Calculated properties

* Cu2NiSnS4 (CNTS) (Fmm2, #42): r2SCAN crystal density 4.68 g/cc, E_compound − E_competing phases 25 meV atom⁻¹, cohesive energy (E_coh) 3.87 eV/atom, density of states at the Fermi level 0.17 per eV per atom
* Al2O2(CO3) (P21/c, #14): r2SCAN+rVV10 crystal density 2.99 g/cc, E_compound − E_competing phases 35 meV atom⁻¹, cohesive energy (E_coh) 6.27 eV/atom
* MgCo2P2 (I4/mmm): r2SCAN+rVV10 (remark: the magnetic order is undecided) maximum local moment m_max 0.57 Bohr magnetons, saturation magnetisation μ_0M_s 0.00 T, absolute spin polarisation at the Fermi level 0.00 %, energy change from FM to the most stable non-FM ordering -2 meV per magnetic atom
* Cr2Mn3 intermetallic (I4/mmm, #139), (100) surface: r2SCAN+rVV10 surface formation energy 2.01 J/m^2
* nickel oxide Ni5O6 (C2/m, #12): r2SCAN+U ΔEf -1.08 eV/atom
* titanium carbide Ti4C (Cmmm, #65): r2SCAN mean atomic volume 15.1 Å^3/atom
* NaBaAlTeO6 (F-43m, #216): r2SCAN compression modulus 166 GPa
* MoGe2 (molybdenum digermanide) (Fddd, #70): r2SCAN ΔEf 0.01 eV/atom
* Zn7Be5Si6O24 (P1, #1): G0W0@r2SCAN calculated Eg,dir − Eg (G0W0, no excitonic effects) 0.01 eV
* RhVOF4 (P21/c, #14): r2SCAN+U crystal density 4.91 g/cc, E_compound − E_competing phases 46 meV atom⁻¹, density of states at the Fermi level 0.09 per eV per atom
* NiAlAsSe (P3m1): r2SCAN+rVV10 crystal density 5.33 g/cc, E_compound − E_competing phases 76 meV atom⁻¹, cohesive energy (E_coh) 4.18 eV/atom, density of states at the Fermi level 0.25 per eV per atom
* zircon-type scandium(III) phosphate (I41/amd, #141): r2SCAN compression modulus 171 GPa
* aluminum germanide AlGe5 (Cmmm, #65): r2SCAN mean atomic volume 22.0 Å^3/atom
* yttrium hafnium sulfide Y2HfS5 (Pnma, #62): r2SCAN+rVV10 calculated minimum direct energy gap 1.51 eV
* Nb2Ni3P4 (C2/m): r2SCAN+rVV10 ΔEf -0.76 eV/atom
* Co2Be intermetallic (I4/mmm, #139), (102) surface: r2SCAN surface formation energy 2.65 J/m^2
* B6Se (R-3m): r2SCAN net magnetic moment μ 0.00 μB per atom
* Fe3N3H2 (P-1, #2): r2SCAN ΔEf 0.00 eV/atom
* chromium germanide Cr5Ge (P4/nmm, #129), non-spin-polarized: r2SCAN ΔEf 0.24 eV/atom
* CoBi3 (P-3m1): r2SCAN+rVV10 crystal density 9.79 g/cc, E_compound − E_competing phases 121 meV atom⁻¹, cohesive energy (E_coh) 3.04 eV/atom, density of states at the Fermi level 0.39 per eV per atom
* CrRhSn2 intermetallic (P-3m1, #164): r2SCAN crystal density 8.42 g/cc, E_compound − E_competing phases 41 meV atom⁻¹, cohesive energy (E_coh) 4.13 eV/atom, density of states at the Fermi level 0.34 per eV per atom
* AgInS2 (silver indium disulfide) (R-3m, #166): r2SCAN compression modulus 76 GPa [experiment: AgInS2 (chalcopyrite, I-42d): bulk modulus 54.1 GPa]
* yttrium cobalt silicide YCo4Si (Cmmm, #65), (010) surface: r2SCAN surface formation energy 1.60 J/m^2
* barium calcium sulfide BaCaS2 (P4/n, #85): r2SCAN calculated bandgap energy 2.44 eV